Nb2W3(010) surface (Fmmm), 6.8 Å film by PBE → surface energy γ 2.92 J m-2
InAlPSb (R3m), (11-20) surface, 8.4 Å film by r2SCAN (remark: doubtful: it includes the strain energy of another functional's geometry) → surface energy γ 0.38 J m-2
monoclinic sodium hydroxide(010) surface, 15.2 Å film by PBE+D3 (remark: doubtful: it includes the strain energy of another functional's geometry) → surface energy γ 0.68 J m-2
wurtzite cadmium telluride(11-20) surface, 9.2 Å film by LDA (remark: doubtful: it includes the strain energy of another functional's geometry) → surface energy γ 0.31 J m-2
FeTi2S4 (C2/m), (001) surface, 15.0 Å film by PBEsol (remark: doubtful: it includes the strain energy of another functional's geometry) → surface energy γ 1.76 J m-2
PdNiSi2 (Pmn21), (100) surface, 10.2 Å film by PBE (remark: doubtful: it includes the strain energy of another functional's geometry) → surface energy γ 1.53 J m-2
Al2O3 (R3m), (11-20) surface, 4.5 Å film by SCAN (remark: doubtful: it includes the strain energy of another functional's geometry) → surface energy γ 1.73 J m-2 [lab value: Al2O3 (phase not stated): mean surface energy = 0.9 J/m²]
η-AuSn4(001) surface (Ccce), 6.7 Å film by PET-OMAD-S (machine-learned potential) → surface energy γ 0.56 J m-2
L12 scandium trialuminide(111) surface, 7.1 Å film by PBEsol → surface energy γ 1.42 J m-2
BAlP2(11-20) surface (R3m), 3.5 Å film by PBE (remark: doubtful: it includes the strain energy of another functional's geometry) → surface energy γ 0.52 J m-2
Nb2CrFe (P4/mmm), (110) surface, 4.3 Å film by PBEsol → surface energy γ 2.58 J m-2
LiGaS2 (lithium thiogallate) (I-42d), (110) facet, 8.0 Å film by PBE → surface energy γ 0.48 J m-2
CoCu2(0001) surface (P-3m1), 6.3 Å film by PBE → surface energy γ 1.43 J m-2
Au2Ag(010) surface (Immm), 10.2 Å film by PBEsol → surface energy γ 1.15 J m-2
ZrNi4As2(001) surface (P4_2/mnm), 3.7 Å film by r2SCAN (remark: doubtful: it includes the strain energy of another functional's geometry) → surface energy γ 1.59 J m-2
TiTe2 (titanium ditelluride) (Fd-3m), (001) facet, 5.4 Å film by PET-OMat-S (machine-learned potential) → surface energy γ 0.27 J m-2
ordered Ta0.5Nb0.5WO4(010) surface (Cmm2), 10.5 Å film by PET-OMAD-S (machine-learned potential) → surface energy γ 1.62 J m-2
CoNiSi4 (I41/amd), (110) surface, 7.5 Å film by MACE-MPA-0 (machine-learned potential) → surface energy γ 1.40 J m-2
ordered Ta0.5Nb0.5C(11-20) surface (P-6m2), 3.7 Å film by LDA (remark: doubtful: it includes the strain energy of another functional's geometry) → surface energy γ 2.53 J m-2
cubic cadmium selenide(110) surface (F-43m), 6.6 Å film by bond-order (force field) → surface energy γ 0.75 J m-2
ordered Hf0.5Zr0.5O2(010) surface (Cmmm), 6.9 Å film by PBE → surface energy γ 0.70 J m-2
AlGaAs2 (P3m1), (11-20) surface, 4.0 Å film by PET-MAD-S 1.6 (machine-learned potential) → surface energy γ 0.60 J m-2
InGaO3(0001) surface (R-3), 18.8 Å film by PET-OMAD-S (machine-learned potential) → surface energy γ 1.16 J m-2
ordered Pt2Ge0.5Si0.5(010) surface (C2/m), 8.0 Å film by r2SCAN (remark: doubtful: it includes the strain energy of another functional's geometry) → surface energy γ 1.59 J m-2
TaSi2 (I4/mmm), (001) surface, 4.1 Å film by RPBE → surface energy γ 1.82 J m-2
RuCoNi(11-20) surface (P3m1), 6.4 Å film by PBEsol → surface energy γ 2.77 J m-2
LiGe(110) surface (I4_1/a), 7.0 Å film by PBEsol (remark: doubtful: it includes the strain energy of another functional's geometry) → surface energy γ 0.63 J m-2
PtPdGeSi(100) surface (Pmn2_1), 7.2 Å film by PBE+SOC (remark: doubtful: it includes the strain energy of another functional's geometry) → surface energy γ 1.26 J m-2
GaAl4As4Sb (R3m), (11-20) surface, 4.1 Å film by PET-MAD-S 1.6 (machine-learned potential) → surface energy γ 0.60 J m-2
4H-silver(0001) surface (P6_3/mmc), 11.8 Å film by SCC-DFTB (tight binding) → surface energy γ 1.07 J m-2 [lab value: Ag (Fm-3m): mean surface energy = 1.13 J/m² (solid-vapor interface)]
NbWO4 (Cmmm), (100) surface, 7.0 Å film by PET-OMAD-S (machine-learned potential) → surface energy γ 1.56 J m-2
Co2NiAl(100) surface (I4/mmm), 7.1 Å film by SevenNet-0 (machine-learned potential) → surface energy γ 2.10 J m-2